First-principles data

amorphous InGaZnO4 (cooled at 270 K/ps), O atom (bonded to 1 In and 2 Ga at 1.82 to 2.09 Å), defect-free, quenched sample 6
functional: r2SCAN meta-GGA
remark: such values missed their lab check; a learned potential made the glass
¹⁷O quadrupolar coupling constant C_Q: 5.27 MHz
η (EFG): 0.70